Q: What does HSE06 give for Au1 Co2 Sn4 (space group R-3m, no. 166) (pressure: 2.5 GPa)?
A: The calculated band gap is 0.00 eV.

Q: What does r²SCAN give for CaLaZn (space group I4mm) (+1.6% uniaxial strain along [100])?
A: The calculated band gap is 0.00 eV.

Q: What does PBEsol give for Co1 Mn1 Ni14 (space group Amm2, no. 38) (-3.6% [010] uniaxial strain, lateral dimensions fixed)?
A: The calculated band gap is 0.00 eV.

Q: What does r²SCAN give for In3 S4 (space group Fd-3m, no. 227) (biaxially strained by +1% in the (001) plane)?
A: The calculated band gap is 0.00 eV.

Task: estimate the PBEsol result for Nb1 Pd1 Si1 (space group Imma, no. 74).
Answer: calculated band gap 0.00 eV

Task: estimate the r²SCAN+rVV10 result for As2 Ge1 Te4 (space group R3m, no. 160) (R3m ordering, 30% unlike pairs).
Answer: calculated band gap 0.00 eV

Task: estimate the HSE12s result for Ag2 Mg1 Mn1 O4 (space group P2/m, no. 10) (biaxially strained by -2.25% in the (001) plane).
Answer: calculated band gap 1.56 eV

Q: What does BLYP give for tin ditelluride (space group Pa-3, no. 205) (biaxially strained by +1.5% in the (111) plane)?
A: The calculated band gap is 0.00 eV.